Computed values

Q: What does LDA on r2SCAN+rVV10 geometries give for the short-circuited W(110)/Pca2_1-HfO2(001)/W(110) heterostructure (8 cation planes thick, bcc W strained to fit the film, abrupt single-domain model, polarization counted from cubic fluorite, with 1 O removed for each outermost cation at its top interface, polarized away from the top interface) (remark: the same calculation in HSE06 missed its lab check)?
A: The φ_Bn at the interface where P points from the electrode into the film is 1.37 eV, the electron barrier Φ_e at the interface with positive bound polarization charge is 1.99 eV, the depth of the valence-band maximum below the electrode Fermi level (P away from the interface) is 2.97 eV and the depth of the valence-band maximum below the electrode Fermi level (P toward the interface) is 2.35 eV.

Task: estimate the spin-polarized r2SCAN+rVV10 on geometries relaxed without spin result for a short-circuited metal-ferroelectric-metal capacitor with (001)-oriented Pca21 Hf0.5Zr0.5O2 and RuAl(110) electrodes (ferroelectric: ordered alloy, 10 cation layers, single domain, electrodes: CsCl-type RuAl strained to the ferroelectric, interfaces: abrupt, polarization reference: cubic fluorite) (remark: the same calculation in HSE06 missed its lab check).
Answer: φ_Bn at the interface where P points from the electrode into the film 1.64 eV, electron barrier Φ_e at the interface with positive bound polarization charge 1.68 eV, depth of the valence-band maximum below the electrode Fermi level (P away from the interface) 2.97 eV and depth of the valence-band maximum below the electrode Fermi level (P toward the interface) 2.92 eV

Q: What does TASK on r2SCAN+rVV10 geometries give for a shorted metal-ferroelectric-metal structure of Pca2_1 Hf0.5Zr0.5O2(001) with Ti-terminated TiC(111) as top and bottom electrodes (8 cation layers, ordered alloy, rock-salt TiC strained to match the film, abrupt interfaces, single domain, polarization referenced to cubic fluorite) (remark: the same calculation in HSE06 missed its lab check; the film became distorted at an interface)?
A: The electron barrier Φ_e at the interface with positive bound polarization charge is 0.40 eV.

Task: estimate the spin-polarized r2SCAN+rVV10 on geometries relaxed without spin result for a shorted metal-ferroelectric-metal structure of Pca2_1 HfO2(001) with Ti-terminated TiN(111) as top and bottom electrodes (8 cation planes thick, rock-salt TiN strained to fit the film, abrupt single-domain model, polarization counted from cubic fluorite, with 1/2 O removed and 1/2 N added for each outermost cation at its top interface, polarized toward the top interface) (remark: the same calculation in HSE06 missed its lab check; a band edge is near the Fermi level in r2SCAN+rVV10, so carriers may spill into the film; electrons in the film probably pin an interface's barrier).
Answer: φ_Bn at the interface where P points from the electrode into the film 1.00 eV, electron barrier Φ_e at the interface with positive bound polarization charge 0.25 eV, depth of the valence-band maximum below the electrode Fermi level (P away from the interface) 3.92 eV and depth of the valence-band maximum below the electrode Fermi level (P toward the interface) 4.68 eV